{"formula": "monoclinic Au2In3P3Sb2", "sg": "Cm", "xc": "MACE-MPA-0 (machine-learned potential)", "remark": "doubtful: the cell and its end members may not have kept one structure", "ΔH_mix relative to In3Au2Sb5 (C2/m) and In3Au2P5 (C2/m) [meV atom⁻¹]": 7.774}
{"formula": "monoclinic Au2In3P4Sb", "sg": "Cm", "xc": "TM", "remark": "doubtful: it includes the strain energy of another functional's geometry", "ΔH_mix relative to In3Au2Sb5 (C2/m) and In3Au2P5 (C2/m) [meV atom⁻¹]": 8.508}
{"formula": "monoclinic Au2In3P2Sb3", "sg": "C2/m", "xc": "PBEsol", "remark": "doubtful: the cell and its end members may not have kept one structure", "ΔH_mix relative to In3Au2Sb5 (C2/m) and In3Au2P5 (C2/m) [meV atom⁻¹]": -5.102}